Calculated properties

Crystal & Symmetry & System & Functional & Remark & Result \\
\hline
amorphous Al$_{2}$O$_{3}$ film surface with an areal OH density of 7.2/nm² & - & reaction [C2F3O2]* + Mo(CO)6 → [C2F3O2]Mo(CO)5* + CO at a full inhibitor layer of CF3COOH (bound by CF3COOH + OH* → C2O2F3* + H2O; 3.6 per nm²), cell footprint 1.11 nm² & rev-vdW-DF2//r2SCAN+rVV10 & not checked against measurements; an unconfirmed saddle; one patch of a glass that a learned potential made; the slab has a lower form & transition-state energy (relative to the separated reactants) 1.19 eV; activation barrier (from the adsorbed state) 1.65 eV \\
a-Si$_{3}$N$_{4}$ with an areal density of 4.3 per nm² for NH$_{2}$ and 4.3 per nm² for NH & - & reaction N-H* + Mo(MeCp)(CO)2(NO) → N-Mo(CO)2(NO)* + MeCpH (Mo(MeCp)(CO)2(NO) = dicarbonyl(methylcyclopentadienyl)(nitrosyl)molybdenum), surface cell area 1.16 nm², p = 10 Pa & transition-state theory on ωB97M-V//r2SCAN+rVV10 & r2SCAN+rVV10 missed its lab check on sticking probabilities; its edge-sharing tetrahedra may be unusually reactive; one patch of a glass that a learned potential made; the slab has a lower form; with estimated vibrations & log10 of the rate constant of the reaction from the adsorbed state in s⁻¹ (250 °C) -4.5 \\
amorphous In-Ga oxide (In:Ga = 1:2) & - & O atom (bonded to 1 In and 2 Ga at 1.81 to 2.12 Å), defect-free, quenched sample 1 & DFT-r2SCAN & such values missed their lab check; a learned potential made the glass & quadrupole coupling C_Q of ¹⁷O 5.47 MHz; field-gradient asymmetry η 0.21 \\
pristine Ru(0001) & - & reaction Hf(NMe2)4 → C8H23HfN4* + H* (by C-H scission; Hf(NMe2)4 = tetrakis(dimethylamido)hafnium) at a full inhibitor layer of hexamethyldisilazane (bound by SiMe3(NHSiMe3) → Si2C6H18N* + ½ H2; 1.9 per nm²), surface cell area 1.57 nm², p = 10 Pa & transition-state theory on r2SCAN+rVV10 & not checked against measurements; assumes that the H is carried off; other bonds change too; with estimated vibrations & log10 of the net rate per site in s⁻¹, ignoring competing reactions (150 °C) -4.0; log10 of the net rate per site in s⁻¹, ignoring competing reactions (250 °C) -4.5; log10 of the net rate per site in s⁻¹, ignoring competing reactions (350 °C) -4.8 \\
amorphous In-Ga-Zn oxide (In:Ga:Zn = 1:1:2) & - & O atom (bonded to 1 Ga and 3 Zn; 2.64 Å from the defect) at interstitial H (charge -1; as H on metal; nearest metals Ga at 1.7 Å, In at 1.9 Å, Zn at 2.7 Å, In at 3.1 Å and Zn at 3.2 Å) & HSE06 on r2SCAN geometries & such values missed their lab check; a learned potential made the glass; usually not the lowest form at this charge & quadrupole coupling C_Q of ¹⁷O -1.73 MHz \\
an isolated pair of neutral He and In atoms & - & lowest electronic state found & scalar-relativistic r2SCAN & - & highest occupied orbital energy (0.07 Å apart) -5.68 eV; highest occupied orbital energy (0.1 Å apart) -5.62 eV; highest occupied orbital energy (0.125 Å apart) -5.59 eV; highest occupied orbital energy (0.15 Å apart) -5.58 eV; highest occupied orbital energy (0.2 Å apart) -5.55 eV; highest occupied orbital energy (0.25 Å apart) -5.42 eV \\
single Pt adatom on free-standing pristine graphene under 2% biaxial tensile strain & - & adsorption minimum, periodically repeated 72-atom sheet & r2SCAN+rVV10 & - & work function (on the atom's side) 4.28 eV \\
amorphous 1:3:6 indium-gallium-zinc oxide & - & O atom (bonded to 1 Ga and 2 Zn; 2.92 Å from the defect) at an O vacancy (charge 0; the missing O was bonded to 1 Ga and 3 Zn; nearest metals Zn at 1.4 Å, Zn at 1.6 Å, Zn at 2.0 Å, Ga at 2.5 Å and Zn at 2.9 Å) & LAK on r2SCAN geometries & such values missed their lab check; a learned potential made the glass & quadrupole coupling C_Q of ¹⁷O 5.11 MHz \\
(Na, Al)-codoped w-ZnO with Na on 16.7% and Al on 16.7% of cation sites & - & cell relaxed to zero stress, single Zn$_{32}$Na$_{8}$Al$_{8}$O$_{48}$ SQS, lowest-energy polarization inversion path found with no imposed uniformity, 48 f.u. & HSE06 on r2SCAN+rVV10 geometries & not checked against measurements & switching barrier 40.6 meV per formula unit \\
zinc-blende CdS & F-43m & S-site O & DD-RSH-CAM & - & distance from the O atom to its nearest neighbour, S (charge +2) 1.64 Å; displacement of the O atom from the lattice site (charge +2) 1.36 Å; distance from the O atom to its nearest neighbour, Cd (charge 0) 2.25 Å; displacement of the O atom from the lattice site (charge 0) 0.01 Å \\
tetragonal (P42/nmc) HfO2 with Al on 12.5% of the cation sites and compensating vacancies on 3.12% of the O sites, with the dopants clustered on neighbouring sites & - & no applied stress or strain, modeled with a Hf$_{28}$Al$_{4}$O$_{62}$ cell & DFT-PBEsol & the same calculation in r2SCAN+rVV10 missed its lab check; the tetragonal cell is distorted, and is tetragonal only on average & mean static permittivity (at fixed strain) 28.4; lowest principal static permittivity (at fixed strain) 18.3; middle principal static permittivity (at fixed strain) 28.8; highest principal static permittivity (at fixed strain) 38.3 \\
In-Zn-O in the amorphous phase (In:Zn at. ratio 1:2) & - & O atom (neighbours Zn at 1.91 Å (which has 4 O), Zn at 1.96 Å (4 O), Zn at 2.00 Å (4 O), In at 2.18 Å (5 O)), melt-quench model no. 1, without defects & LAK ΔSCF on r2SCAN geometries & not checked against measurements; a learned potential made the glass & core-level O 1s binding-energy shift (relative to its element's mean in the defect-free film) -0.14 eV \\
low quartz (SiO$_{2}$) & - & Si-site Ga, total spin moment of 2 μB in the +1 charge state and 1 μB in the 0 charge state, with a metastable structure in the 0 charge state & HISS & from an extrapolated curve; such barriers missed their lab check, and real ones can be far lower & classical capture barrier from the configuration-coordinate curves (hole capture at charge 0) 0.09 eV; Marcus capture barrier (hole capture at charge 0) 0.10 eV \\
Pt_5 cluster on the clean TiN(100) surface & - & prior to any reaction with the substrate & r2SCAN+rVV10 & this method missed its lab check; a larger cell may hold a lower, longer shape & energy of the heaped or upright form less the flat-lying form 0.01 eV \\
Si & - & Zn on a lattice site, charge 0, spin 1, about C3v symmetry, nucleus: Si with 1 Zn at 2.34 Å and 3 Si at 2.34 Å, 2.34 Å from the atom with the most spin & DFT-HSE06 & the ground state is unsure; sensitive to the k-mesh & net spin on the atom (in its Voronoi cell) 0.010 electrons; net s spin on the atom (in its PAW sphere) -0.002 electrons; net p spin on the atom (in its PAW sphere) 0.001 electrons; net d spin on the atom (in its PAW sphere) 0.004 electrons \\
IrAl intermetallic & Pm-3m & freestanding (110) thin film (t = 2.33 nm), 11 monolayers & DFT-r2SCAN & - & density of states at the Fermi level 0.216 states/(eV atom) \\
exchange reaction SiCl$_{4}$(g) + AlI$_{3}$(g) → SiCl$_{3}$I(g) + AlClI$_{2}$(g) & - & - & ωB97M-V//ωB97X-D3(BJ) & not checked against measurements & reaction enthalpy at 298 K 9.9 kJ/mol; Gibbs energy of reaction at 100 °C and 1 bar 0.8 kJ/mol; Gibbs energy of reaction at 200 °C and 1 bar -1.7 kJ/mol; Gibbs energy of reaction at 300 °C and 1 bar -4.3 kJ/mol; Gibbs energy of reaction at 400 °C and 1 bar -6.9 kJ/mol \\
a-SiO$_{2}$/a-InGaZnO$_{4}$ interface with a nearby oxygen vacancy & - & 3.1 Å into the a-InGaZnO$_{4}$ from interface 2 & TASK & one site in one model; the glass itself may hold the carrier; a lower structure may be missing; the same calculation in HSE06 missed its lab check & transition level above valence band of amorphous InGaZnO4 (+2/0) 1.54 eV \\
gaseous SnMe2(NMe2) & - & name: (dimethylamido)dimethyltin & ωB97M-V//ωB97X-D3(BJ) & not checked against measurements & vertical ionization energy 6.84 eV; adiabatic ionization energy 6.01 eV; vertical electron affinity 1.07 eV; adiabatic electron affinity 1.71 eV; anion vertical detachment energy 2.35 eV \\
amorphous 1:3:2 indium-gallium-zinc oxide & - & O atom (bonded to 1 In, 1 Ga and 1 Zn; 3.69 Å from the defect) at interstitial H (charge -1; as a hydroxyl; nearest metals Zn at 2.2 Å, Ga at 2.5 Å, Ga at 2.7 Å, In at 2.8 Å and Ga at 3.0 Å) & DFT-r2SCAN & not checked against measurements; a learned potential made the glass; it may ionize in a larger cell; metals trap two of the electrons, and in HSE06 such forms are almost never as stable as charge +1; includes a lasting rearrangement of the glass; without the cell's charged background, about 0.2 eV higher per unit of positive charge; with the core hole its sign may differ & initial-state O 1s binding-energy shift (relative to its element's mean in the defect-free film) -0.72 eV; initial-state O 1s binding-energy shift (relative to the same atom without the defect) -0.08 eV \\
P42/nmc tetragonal Hf$_{0.5}$Zr$_{0.5}$O$_{2}$ containing 6.25% scandium and 3.12% tungsten on the metal sites & - & zero external stress, random alloy modelled by one Zr$_{15}$Hf$_{14}$Sc$_{2}$WO$_{64}$ SQS & r2SCAN+rVV10 & - & mean Born effective charge of Sc 4.04 e; mean Born effective charge of Hf 5.34 e; mean Born effective charge of Zr 5.41 e; mean Born effective charge of W 6.26 e; mean Born effective charge of O -2.66 e \\
reaction W((CH3)3CN)(N(CH3)2)2* → W((CH3)3CN)(N(CH3)2)* + N(CH3)2* on Si-terminated tetragonal WSi2(112) & - & - & rev-vdW-DF2 & this method missed its lab check; the barrier may be too low, as DFT didn't follow the whole path & activation barrier from the adsorbed reactant 0.15 eV \\
MoOCl⁺ formation from gaseous MoOCl$_{2}$⁺ by neutral loss of Cl & - & - & ωB97M-V//ωB97X-D3(BJ) & not checked against measurements & dissociation energy at 0 K 3.33 eV \\
clean copper (111) surface & - & ordered monolayer of the sulfonic acid C10H5F17O3S (R-SO3H → RSO3* + ½ H2, R = 1H,1H,2H,2H-perfluorodecyl), areal density 3.04 nm⁻², 1-molecule supercell & rev-vdW-DF2 & this kind of calculation missed its lab check & monolayer thickness (from the uncoated surface's top atom to the molecules', not counting H) 13.9 Å \\